## tetragonal MgCu2SnTe4 [I-4]
PBEsol results
softest optical mode frequency at q = 0 (negative if unstable): 48.10 cm^-1
lattice thermal conductivity at 300 K, averaged over x, y and z: 5.712 W/mK
300 K lattice thermal conductivity (LTC) transverse to the c axis: 5.779 W/mK
c-axis phonon thermal conductivity κph at T = 300 K: 5.577 W/mK
average lattice thermal conductivity of the isotopically pure crystal at 300 K: 5.811 W/mK